DFT results

crystal  case  functional  shortest Sb-Sb distance within the cluster [Å]  shortest distance to a surface Pt atom [Å]  net Bader charge on the cluster [e]  net Hirshfeld spin moment on the cluster [μB]  adhesion energy against the free cluster frozen in this shape (positive if bound) [eV]
Sb ad-cluster of 5 atoms on Pt(111)  most stable flat-lying geometry  r2SCAN+rVV10  3.28  2.54  3.27  0.0  19.05